Calculations on wurtzite Al0.75Sc0.25N with P on 2.08% of the anion sites (stress-free, one quasi-random Al36Sc12PN47 cell, lowest unconstrained path found for polarization reversal in 48 formula units) with r2SCAN meta-GGA (remark: not checked against measurements) yield a switching barrier of 64.7 meV per formula unit.

With r2SCAN meta-GGA, we obtain for wurtzite-type GaN with gadolinium substituted on 33.3% of the cation sites ((0001) film at +3% biaxial strain, one quasi-random Ga32Gd16N48 cell, uniform polarization reversal through the layered hexagonal structure) (remark: not checked against measurements) a switching barrier of 249.8 meV per formula unit and an energy of the reversed state relative to the start, with the dopants left in place of -0.2 meV per formula unit.

Calculations on wurtzite AlN alloyed with In and La at 12.5% and 12.5% of the cation sites, respectively (stress-free, one quasi-random Al36In6La6N48 cell, lowest unconstrained path found for polarization reversal in 48 formula units) with DFT (PBEsol) (remark: not checked against measurements) yield a switching barrier of 50.2 meV per formula unit.

Calculations on polar o-HfO2 co-doped on the cation sublattice with Y (6.25%) and Ta (6.25%) ((001) film at -2% biaxial strain, one quasi-random Hf28Y2Ta2O64 cell, lowest unconstrained path found for polarization reversal in 32 formula units) with DFT-LDA (remark: not checked against measurements; the path passes a structure below both polar states) yield a switching barrier of 34.0 meV per formula unit.

With HSE06 on r2SCAN+rVV10 geometries, we obtain for anion-doped polar o-HfO2 with 3.12% of the anion sites occupied by N and 1.56% of the O sites vacant as charge compensation ((111) film at -2% biaxial strain, Hf32O61N2 cell, lowest unconstrained path found for polarization reversal in 32 formula units) (remark: not checked against measurements) a switching barrier of 40.5 meV per formula unit.

With r2SCAN meta-GGA, we obtain for wurtzite Al0.75Sc0.25N with Hf on 6.25% of the cation sites and compensating vacancies on 2.08% of the cation sites ((0001) film at -3% biaxial strain, one quasi-random Al32Sc12Hf3N48 cell, lowest unconstrained path found for polarization reversal in 48 formula units) (remark: not checked against measurements) a switching barrier of 73.7 meV per formula unit.

Calculations on polar orthorhombic (Pca21) HfO2 with Ti on 12.5% of the cation sites ((111) film at 0% biaxial strain, one quasi-random Hf28Ti4O64 cell, uniform polarization reversal with the polar and spacer layers swapping roles) with r2SCAN+rVV10 (remark: not checked against measurements) yield a switching barrier of 59.7 meV per formula unit, an energy of the reversed state relative to the start, with the dopants left in place of -0.3 meV per formula unit, a spontaneous polarization (half the charge switched along c) of 54.1 μC/cm² and a spontaneous polarization (normal to the film) of 31.5 μC/cm².

With DFT (PBEsol), we obtain for Pca2₁ ZrO2 with 12.5% Sc on cation sites, compensated by vacancies on 3.12% of O sites ((001) film at 0% biaxial strain, one quasi-random Zr28Sc4O62 cell, uniform polarization reversal through the tetragonal structure) (remark: not checked against measurements) a switching barrier of 12.3 meV per formula unit, an energy of the reversed state relative to the start, with the dopants left in place of 5.8 meV per formula unit and a spontaneous polarization (half the charge switched along c) of 41.2 μC/cm².

With DFT-LDA, we obtain for polar orthorhombic (Pca21) HfO2 with Y on 6.25% of the cation sites and compensating vacancies on 1.56% of the O sites ((111) film at -2% biaxial strain, one quasi-random Hf30Y2O63 cell, uniform polarization reversal with oxygen crossing the cation planes, through Pbcm) (remark: not checked against measurements) a switching barrier of 149.1 meV per formula unit, an energy of the reversed state relative to the start, with the dopants left in place of 8.6 meV per formula unit and a spontaneous polarization (half the charge switched along c) of 66.1 μC/cm².

Calculations on Si/C co-substituted wurtzite Al0.75Sc0.25N (8.33% of cation sites Si, 8.33% of anion sites C) (stress-free, one quasi-random Al32Sc12Si4C4N44 cell, uniform polarization reversal through the layered hexagonal structure) with HSE06 on r2SCAN+rVV10 geometries (remark: not checked against measurements) yield a switching barrier of 170.3 meV per formula unit.

Calculations on wurtzite AlN with Ca on 16.7% of the cation sites and Si on 16.7% of the cation sites ((0001) film at -2% biaxial strain, one quasi-random Al32Ca8Si8N48 cell, uniform polarization reversal through the layered hexagonal structure) with DFT-LDA (remark: not checked against measurements) yield a switching barrier of 562.0 meV per formula unit, an energy of the reversed state relative to the start, with the dopants left in place of -10.5 meV per formula unit and a spontaneous polarization (half the charge switched along c) of 138.5 μC/cm².

Calculations on Pca2₁ HfO2 with 6.25% Gd on cation sites, compensated by vacancies on 1.56% of O sites ((001) film at +1% biaxial strain, one quasi-random Hf30Gd2O63 cell, uniform polarization reversal with the polar and spacer layers swapping roles) with HSE06 on r2SCAN+rVV10 geometries (remark: not checked against measurements; may be too low, as this method's own top may lie elsewhere) yield a switching barrier of 25.0 meV per formula unit.

With r2SCAN meta-GGA, we obtain for Pca2₁ HfO2 with 6.25% Lu on cation sites, compensated by vacancies on 1.56% of O sites ((001) film at -2% biaxial strain, one quasi-random Hf30Lu2O63 cell, uniform polarization reversal with the polar and spacer layers swapping roles) (remark: not checked against measurements) a switching barrier of 71.9 meV per formula unit, an energy of the reversed state relative to the start, with the dopants left in place of 19.1 meV per formula unit and a spontaneous polarization (half the charge switched along c) of 54.0 μC/cm².

Calculations on polar o-ZrO2 co-doped on the cation sublattice with Ba (3.12%) and Nb (6.25%) (stress-free, one quasi-random Zr29Nb2BaO64 cell, uniform polarization reversal through the tetragonal structure) with DFT (PBEsol) (remark: not checked against measurements) yield a switching barrier of 38.9 meV per formula unit, an energy of the reversed state relative to the start, with the dopants left in place of -6.0 meV per formula unit and a spontaneous polarization (half the charge switched along c) of 54.2 μC/cm².